Simulation summary

* FeRuCo3Ni3 (P-4m2), +1% uniaxial strain along [100]: PBE magnetic moment per atom 1.29 μB per atom
* ThFe2 (Fd-3m), magnetic ordering: ferromagnetic: WC near-Fermi-level density of states (DOS, window half-width ≈ 0.2 eV) 1.368 states/eV per atom, spin polarization near the Fermi level -51.64 %, maximum local spin moment 1.629 Bohr magnetons
* Al3B5Sb8 (P3m1): LDA near-Fermi-level density of states (DOS, window half-width ≈ 0.4 eV) 0.370 states/eV per atom
* Hf4PtZn (C2/m), lattice parameters set to Hf4PtCd values: WC near-Fermi-level density of states (DOS, window half-width ≈ 0.2 eV) 0.655 states/eV per atom